DFT results

| compound | space group | case | functional | result | experiment |
|---|---|---|---|---|---|
| Ra₂SeBr₂ | P3̄m1, No. 164 | - | hybrid DFT (HSE06) | calculated minimum vertical gap between the valence and conduction bands 3.99 eV | - |
| AgBiS2 | Fd-3m | - | DFT-PBEsol | D_calc 7.41 g/cm^3 | AgBiS2 (matildite, P-3m1): density 6.9 g/cm³ (specific gravity of mineral) |
| Mn₅CCl₆ | F4̄3m, No. 216 | - | r2SCAN+U | E_f -1.0 eV per atom | - |
| RhGeS | P2₁/c, No. 14 | - | DFT-PBE | D_calc 6.83 g/cm^3; formation energy ΔE_cp relative to the most competing phases -7 meV atom⁻¹; cohesion energy 4.72 eV per atom | - |
| barium hexafluorohafnate (BaHfF₆) | Cmme, No. 67 | - | PBE0 | calculated minimum vertical gap between the valence and conduction bands 10.27 eV; calculated electronic band gap E_g with SOC included 10.17 eV; D_calc 5.93 g/cm^3; formation energy ΔE_cp relative to the most competing phases -4 meV atom⁻¹ | - |
| PbZnYb₂ | Fm3̄m, No. 225 | nonmagnetic calculation | DFT (r2SCAN) | E_f -0.5 eV per atom | - |
| TlAg₃Cs₂P₂ | R3m, No. 160 | - | r2SCAN+rVV10 | E_f -0.2 eV per atom | - |
| FeMn₂V₂B₂ | Pmmn, No. 59 | - | DFT (r2SCAN) | mean atomic volume 11 A^3/atom | - |
| ordered Na₁.₅Li₀.₅BeF₄ | P3̄m1, No. 164 | - | G0W0@r2SCAN | lowest direct QP gap from one-shot GW starting from r2SCAN 12.66 eV; energy difference between the lowest direct and fundamental quasiparticle gaps (G₀W₀, r²SCAN starting point) 0.05 eV | - |
| MnP-type molybdenum monoarsenide | - | - | DFT (r2SCAN) | incompressibility 179 GPa | - |
| BaGeO3 | P63mc | no spin | r2SCAN+U+rVV10 | E_f -2.5 eV per atom | - |
| CrLaLi₃N₃ | R3̄, No. 148 | - | DFT (r2SCAN) | site magnetic moment (max.) 0.96 μ_B; μ_0M 0.00 T; FM stabilisation energy against the most favourable competing order -240 meV per magnetic atom | - |